Calculated properties

Within r2SCAN+rVV10, (Si, Sn)-codoped t-ZrO₂ (P42/nmc) with dopants on 3.12% and 3.12% of cation sites, respectively (stress-free, one quasi-random Zr30SiSnO64 cell) is found to have a mass per unit volume of 6.045 g/cm3 and an effective polar-mode frequency of 218 cm⁻¹. A Zn atom (neighbours O at 1.90, 1.92, 2.00 and 2.13 Å; nearest metal Zn at 2.78 Å; 2.34 Å from the defect) at an O vacancy (charge +2; the missing O was bonded to 1 Ga and 2 Zn; nearest metals Zn at 2.3 Å, Zn at 2.4 Å, Ga at 2.5 Å, Zn at 2.9 Å and Ga at 3.0 Å) in amorphous InGaZnO_x (In/Ga/Zn molar ratio 1/3/6) was studied in r2SCAN ΔSCF (remark: not checked against measurements; a learned potential made the glass; without the cell's charged background, about 0.2 eV higher per unit of positive charge), where its Zn 2p BE shift vs. mean Zn BE of the defect-free film equals 0.72 eV. the reaction Ir(CH2CHCHCH2)(Cp)* + O* → Ir(CH2CHCHCH2)* + cyclo[CH(O)CHCHCHCH]* on Ir(100) was studied in rev-vdW-DF2 (remark: this method missed its lab check; the path may rise further; only an estimate, as no saddle converged), where its E_TS − E_IS, with the reactants adsorbed separately as the initial state equals 0.33 eV. a single Cl atom inserted into amorphous W₆₄B₂₀N₁₆ (mean over cells, no tunneling) was studied in PBEsol + harmonic transition-state theory on rescaled r2SCAN geometries and vibrations (remark: not checked against measurements; a most stable site has a host atom moved to another place, and a lower one may have been missed; an unconverged hop may be higher; mostly host atoms move at a saddle, so the prefactor is poor; leaves out a cell with no converged saddle; for H in metallic glasses such barriers are mostly above the measured ones; a learned potential made the glass; may be off by several orders of magnitude), where its log10 of the diffusion coefficient in m²/s at 25 °C equals -80.0, its log10 of the diffusion coefficient in m²/s at 100 °C equals -65.4 and its log10 of the diffusion coefficient in m²/s at 400 °C equals -39.4.